Calculations on In4PbBi3 in I4/mcm with DFT-r2SCAN yield a transport spin polarization (negative if minority spins dominate) of 0.00 %, a ħω_p (minimum over directions) of 2.38 eV, a maximum directional plasma frequency ωp,max of 4.38 eV, a resistivity scaling figure of merit ρ0 × λ of 23.1 10⁻¹⁶ Ω m², a ρ0λ along the optimal transport axis of 17.9 10⁻¹⁶ Ω m² and a ρ × λ (worst-case axis) of 54.2 10⁻¹⁶ Ω m². With DFT-r2SCAN, we obtain for Hf4SbN3 in P63/mmc a transport spin polarization (negative if minority spins dominate) of 0.00 %, a ħω_p (minimum over directions) of 3.31 eV, a maximum directional plasma frequency ωp,max of 4.39 eV, a resistivity scaling figure of merit ρ0 × λ of 16.4 10⁻¹⁶ Ω m², a ρ0λ along the optimal transport axis of 13.5 10⁻¹⁶ Ω m² and a ρ × λ (worst-case axis) of 28.6 10⁻¹⁶ Ω m². With r2SCAN+rVV10, we obtain for Sb3Se4 in C2/m a transport spin polarization (negative if minority spins dominate) of 0.00 %, an RMS Fermi velocity vF,rms of 5.32 10⁵ m/s, a ħω_p (minimum over directions) of 0.91 eV, a resistivity scaling figure of merit ρ0 × λ of 56.0 10⁻¹⁶ Ω m², a ρ0λ along the optimal transport axis of 31.3 10⁻¹⁶ Ω m² and a ρ × λ (worst-case axis) of 221.4 10⁻¹⁶ Ω m². With r2SCAN+rVV10, we obtain for Ta5Ga2As in Fmmm a transport spin polarization (negative if minority spins dominate) of 0.00 %, an RMS Fermi velocity vF,rms of 3.07 10⁵ m/s, a ħω_p (minimum over directions) of 2.24 eV, a resistivity scaling figure of merit ρ0 × λ of 19.7 10⁻¹⁶ Ω m², a ρ0λ along the optimal transport axis of 15.6 10⁻¹⁶ Ω m² and a ρ × λ (worst-case axis) of 28.9 10⁻¹⁶ Ω m². With DFT-r2SCAN, we obtain for Pd2BiPo in P-6m2 a transport spin polarization (negative if minority spins dominate) of 0.00 %, a ħω_p (minimum over directions) of 5.35 eV, a maximum directional plasma frequency ωp,max of 5.97 eV, a resistivity scaling figure of merit ρ0 × λ of 12.8 10⁻¹⁶ Ω m², a ρ0λ along the optimal transport axis of 12.2 10⁻¹⁶ Ω m² and a ρ × λ (worst-case axis) of 14.1 10⁻¹⁶ Ω m². With r2SCAN+rVV10, we obtain for NaPb4S5 in I4/m a transport spin polarization (negative if minority spins dominate) of 0.00 %, an RMS Fermi velocity vF,rms of 4.53 10⁵ m/s, a ħω_p (minimum over directions) of 2.16 eV, a resistivity scaling figure of merit ρ0 × λ of 30.5 10⁻¹⁶ Ω m², a ρ0λ along the optimal transport axis of 17.7 10⁻¹⁶ Ω m² and a ρ × λ (worst-case axis) of 47.7 10⁻¹⁶ Ω m². Calculations on AlTi3N4 in Pm-3m with DFT-r2SCAN yield a transport spin polarization (negative if minority spins dominate) of 0.00 %, a ħω_p (minimum over directions) of 6.63 eV, a maximum directional plasma frequency ωp,max of 6.63 eV, a resistivity scaling figure of merit ρ0 × λ of 7.6 10⁻¹⁶ Ω m², a ρ0λ along the optimal transport axis of 7.6 10⁻¹⁶ Ω m² and a ρ × λ (worst-case axis) of 7.6 10⁻¹⁶ Ω m². Calculations on In4Se in I4/m with r2SCAN+rVV10 yield a transport spin polarization (negative if minority spins dominate) of 0.00 %, an RMS Fermi velocity vF,rms of 9.90 10⁵ m/s, a ħω_p (minimum over directions) of 5.74 eV, a resistivity scaling figure of merit ρ0 × λ of 13.4 10⁻¹⁶ Ω m², a ρ0λ along the optimal transport axis of 10.7 10⁻¹⁶ Ω m² and a ρ × λ (worst-case axis) of 15.3 10⁻¹⁶ Ω m². Calculations on LiSn3Se4 in I4/mmm with r2SCAN+rVV10 yield a transport spin polarization (negative if minority spins dominate) of 0.00 %, an RMS Fermi velocity vF,rms of 5.78 10⁵ m/s, a ħω_p (minimum over directions) of 2.53 eV, a resistivity scaling figure of merit ρ0 × λ of 25.7 10⁻¹⁶ Ω m², a ρ0λ along the optimal transport axis of 21.1 10⁻¹⁶ Ω m² and a ρ × λ (worst-case axis) of 45.5 10⁻¹⁶ Ω m². With DFT-r2SCAN, we obtain for Mg2Zr2Ti in I4/mmm a transport spin polarization (negative if minority spins dominate) of 0.00 %, a ħω_p (minimum over directions) of 2.68 eV, a maximum directional plasma frequency ωp,max of 3.73 eV, a resistivity scaling figure of merit ρ0 × λ of 19.5 10⁻¹⁶ Ω m², a ρ0λ along the optimal transport axis of 15.8 10⁻¹⁶ Ω m² and a ρ × λ (worst-case axis) of 36.5 10⁻¹⁶ Ω m². Calculations on Ba3In in Pnma with DFT-r2SCAN yield a transport spin polarization (negative if minority spins dominate) of -97 %, a ħω_p (minimum over directions) of 0.56 eV, a maximum directional plasma frequency ωp,max of 0.71 eV, a resistivity scaling figure of merit ρ0 × λ of 213.2 10⁻¹⁶ Ω m², a ρ0λ along the optimal transport axis of 169.8 10⁻¹⁶ Ω m² and a ρ × λ (worst-case axis) of 251.4 10⁻¹⁶ Ω m². Calculations on L12 TiPt3 with DFT-r2SCAN yield a transport spin polarization (negative if minority spins dominate) of 0.00 %, a ħω_p (minimum over directions) of 2.46 eV, a maximum directional plasma frequency ωp,max of 2.46 eV, a resistivity scaling figure of merit ρ0 × λ of 36.5 10⁻¹⁶ Ω m², a ρ0λ along the optimal transport axis of 36.5 10⁻¹⁶ Ω m² and a ρ × λ (worst-case axis) of 36.5 10⁻¹⁶ Ω m². Calculations on LaNb2O6 in C2/m with DFT-r2SCAN yield a transport spin polarization (negative if minority spins dominate) of 0.00 %, a ħω_p (minimum over directions) of 0.09 eV, a maximum directional plasma frequency ωp,max of 3.73 eV, a resistivity scaling figure of merit ρ0 × λ of 60.1 10⁻¹⁶ Ω m², a ρ0λ along the optimal transport axis of 20.7 10⁻¹⁶ Ω m² and an RMS Fermi velocity vF,rms of 5.79 10⁵ m/s. With DFT-r2SCAN, we obtain for LaHfN2 in R-3m a transport spin polarization (negative if minority spins dominate) of 0.00 %, a ħω_p (minimum over directions) of 4.56 eV, a maximum directional plasma frequency ωp,max of 5.62 eV, a resistivity scaling figure of merit ρ0 × λ of 13.8 10⁻¹⁶ Ω m², a ρ0λ along the optimal transport axis of 12.4 10⁻¹⁶ Ω m² and a ρ × λ (worst-case axis) of 17.7 10⁻¹⁶ Ω m². With DFT-r2SCAN, we obtain for HfZrC2 in P4/mmm a transport spin polarization (negative if minority spins dominate) of 0.00 %, a ħω_p (minimum over directions) of 3.15 eV, a maximum directional plasma frequency ωp,max of 3.32 eV, a resistivity scaling figure of merit ρ0 × λ of 32.4 10⁻¹⁶ Ω m², a ρ0λ along the optimal transport axis of 29.1 10⁻¹⁶ Ω m² and a ρ × λ (worst-case axis) of 34.3 10⁻¹⁶ Ω m². Calculations on IrTe2 in P-3m1 with DFT-r2SCAN yield a transport spin polarization (negative if minority spins dominate) of 0.00 %, a ħω_p (minimum over directions) of 4.18 eV, a maximum directional plasma frequency ωp,max of 5.62 eV, a resistivity scaling figure of merit ρ0 × λ of 13.0 10⁻¹⁶ Ω m², a ρ0λ along the optimal transport axis of 11.1 10⁻¹⁶ Ω m² and a ρ × λ (worst-case axis) of 19.4 10⁻¹⁶ Ω m². Calculations on Y2MgIr2 in Immm with DFT-r2SCAN yield a transport spin polarization (negative if minority spins dominate) of 0.00 %, a ħω_p (minimum over directions) of 3.03 eV, a maximum directional plasma frequency ωp,max of 4.02 eV, a resistivity scaling figure of merit ρ0 × λ of 19.2 10⁻¹⁶ Ω m², a ρ0λ along the optimal transport axis of 14.7 10⁻¹⁶ Ω m² and a ρ × λ (worst-case axis) of 28.3 10⁻¹⁶ Ω m². With DFT-r2SCAN, we obtain for CaF2-type nickel disilicide a transport spin polarization (negative if minority spins dominate) of 0.00 %, a ħω_p (minimum over directions) of 5.46 eV, a maximum directional plasma frequency ωp,max of 5.46 eV, a resistivity scaling figure of merit ρ0 × λ of 13.6 10⁻¹⁶ Ω m², a ρ0λ along the optimal transport axis of 13.6 10⁻¹⁶ Ω m² and a ρ × λ (worst-case axis) of 13.6 10⁻¹⁶ Ω m². Calculations on Ge2SbTe4 in C2/m with r2SCAN+rVV10 yield a transport spin polarization (negative if minority spins dominate) of 0.00 %, an RMS Fermi velocity vF,rms of 5.28 10⁵ m/s, a ħω_p (minimum over directions) of 2.69 eV, a resistivity scaling figure of merit ρ0 × λ of 31.0 10⁻¹⁶ Ω m², a ρ0λ along the optimal transport axis of 27.2 10⁻¹⁶ Ω m² and a ρ × λ (worst-case axis) of 36.2 10⁻¹⁶ Ω m². Calculations on Ni3Sn-type MoRh3 with DFT-r2SCAN yield a transport spin polarization (negative if minority spins dominate) of 0.00 %, a ħω_p (minimum over directions) of 4.78 eV, a maximum directional plasma frequency ωp,max of 4.84 eV, a resistivity scaling figure of merit ρ0 × λ of 9.2 10⁻¹⁶ Ω m², a ρ0λ along the optimal transport axis of 8.2 10⁻¹⁶ Ω m² and a ρ × λ (worst-case axis) of 9.7 10⁻¹⁶ Ω m². Calculations on Nb2Ge in Pnma with DFT-r2SCAN yield a transport spin polarization (negative if minority spins dominate) of 0.00 %, a ħω_p (minimum over directions) of 2.77 eV, a maximum directional plasma frequency ωp,max of 3.56 eV, a resistivity scaling figure of merit ρ0 × λ of 21.6 10⁻¹⁶ Ω m², a ρ0λ along the optimal transport axis of 18.2 10⁻¹⁶ Ω m² and a ρ × λ (worst-case axis) of 27.9 10⁻¹⁶ Ω m². With DFT-r2SCAN, we obtain for BaNb7O9 in P4/mmm a transport spin polarization (negative if minority spins dominate) of 0.00 %, a ħω_p (minimum over directions) of 1.53 eV, a maximum directional plasma frequency ωp,max of 3.43 eV, a resistivity scaling figure of merit ρ0 × λ of 27.1 10⁻¹⁶ Ω m², a ρ0λ along the optimal transport axis of 20.3 10⁻¹⁶ Ω m² and a ρ × λ (worst-case axis) of 82.7 10⁻¹⁶ Ω m². Calculations on Cu4Au3Al in Immm with DFT-r2SCAN yield a transport spin polarization (negative if minority spins dominate) of 0.00 %, a ħω_p (minimum over directions) of 5.53 eV, a maximum directional plasma frequency ωp,max of 7.06 eV, a resistivity scaling figure of merit ρ0 × λ of 12.1 10⁻¹⁶ Ω m², a ρ0λ along the optimal transport axis of 10.3 10⁻¹⁶ Ω m² and a ρ × λ (worst-case axis) of 16.0 10⁻¹⁶ Ω m². Calculations on L10 PdPt with r2SCAN+rVV10 yield a transport spin polarization (negative if minority spins dominate) of -4 %, an RMS Fermi velocity vF,rms of 4.40 10⁵ m/s, a ħω_p (minimum over directions) of 7.28 eV, a resistivity scaling figure of merit ρ0 × λ of 4.6 10⁻¹⁶ Ω m², a ρ0λ along the optimal transport axis of 4.5 10⁻¹⁶ Ω m² and a ρ × λ (worst-case axis) of 4.8 10⁻¹⁶ Ω m². Calculations on Sr4LaTi5O15 in C2/m with r2SCAN+rVV10 yield a transport spin polarization (negative if minority spins dominate) of 0.00 %, an RMS Fermi velocity vF,rms of 3.33 10⁵ m/s, a ħω_p (minimum over directions) of 2.22 eV, a resistivity scaling figure of merit ρ0 × λ of 33.4 10⁻¹⁶ Ω m², a ρ0λ along the optimal transport axis of 32.8 10⁻¹⁶ Ω m² and a ρ × λ (worst-case axis) of 34.3 10⁻¹⁶ Ω m². With DFT-r2SCAN, we obtain for Hf2Sn in Pnma a transport spin polarization (negative if minority spins dominate) of 0.00 %, a ħω_p (minimum over directions) of 1.87 eV, a maximum directional plasma frequency ωp,max of 2.52 eV, a resistivity scaling figure of merit ρ0 × λ of 27.7 10⁻¹⁶ Ω m², a ρ0λ along the optimal transport axis of 22.1 10⁻¹⁶ Ω m² and a ρ × λ (worst-case axis) of 35.4 10⁻¹⁶ Ω m². With DFT-r2SCAN, we obtain for alpha-Ta5Si3 in I4/mcm a transport spin polarization (negative if minority spins dominate) of 0.00 %, a ħω_p (minimum over directions) of 2.33 eV, a maximum directional plasma frequency ωp,max of 2.81 eV, a resistivity scaling figure of merit ρ0 × λ of 26.7 10⁻¹⁶ Ω m², a ρ0λ along the optimal transport axis of 24.1 10⁻¹⁶ Ω m² and a ρ × λ (worst-case axis) of 28.2 10⁻¹⁶ Ω m². Calculations on Nb6GaSn in Pm-3 with r2SCAN+rVV10 yield a transport spin polarization (negative if minority spins dominate) of -11 %, an RMS Fermi velocity vF,rms of 2.84 10⁵ m/s, a ħω_p (minimum over directions) of 3.74 eV, a resistivity scaling figure of merit ρ0 × λ of 11.4 10⁻¹⁶ Ω m², a ρ0λ along the optimal transport axis of 11.4 10⁻¹⁶ Ω m² and a ρ × λ (worst-case axis) of 11.4 10⁻¹⁶ Ω m². Calculations on Dy2Rh12As7 in P-3 with DFT-r2SCAN yield a transport spin polarization (negative if minority spins dominate) of 0.00 %, a ħω_p (minimum over directions) of 1.87 eV, a maximum directional plasma frequency ωp,max of 2.77 eV, a resistivity scaling figure of merit ρ0 × λ of 24.9 10⁻¹⁶ Ω m², a ρ0λ along the optimal transport axis of 16.7 10⁻¹⁶ Ω m² and a ρ × λ (worst-case axis) of 33.0 10⁻¹⁶ Ω m². With DFT-r2SCAN, we obtain for Y2Zr2Rh in I4/mmm a transport spin polarization (negative if minority spins dominate) of 17 %, a ħω_p (minimum over directions) of 3.24 eV, a maximum directional plasma frequency ωp,max of 3.59 eV, a resistivity scaling figure of merit ρ0 × λ of 13.5 10⁻¹⁶ Ω m², a ρ0λ along the optimal transport axis of 12.9 10⁻¹⁶ Ω m² and a ρ × λ (worst-case axis) of 15.0 10⁻¹⁶ Ω m². Calculations on Bi2SbSe4 in C2/m with r2SCAN+rVV10 yield a transport spin polarization (negative if minority spins dominate) of 0.00 %, an RMS Fermi velocity vF,rms of 5.47 10⁵ m/s, a ħω_p (minimum over directions) of 1.41 eV, a resistivity scaling figure of merit ρ0 × λ of 39.5 10⁻¹⁶ Ω m², a ρ0λ along the optimal transport axis of 28.2 10⁻¹⁶ Ω m² and a ρ × λ (worst-case axis) of 119.3 10⁻¹⁶ Ω m². Calculations on Hf4C3N in R-3m with DFT-r2SCAN yield a transport spin polarization (negative if minority spins dominate) of 0.00 %, a ħω_p (minimum over directions) of 3.59 eV, a maximum directional plasma frequency ωp,max of 5.19 eV, a resistivity scaling figure of merit ρ0 × λ of 19.9 10⁻¹⁶ Ω m², a ρ0λ along the optimal transport axis of 16.8 10⁻¹⁶ Ω m² and a ρ × λ (worst-case axis) of 32.0 10⁻¹⁶ Ω m².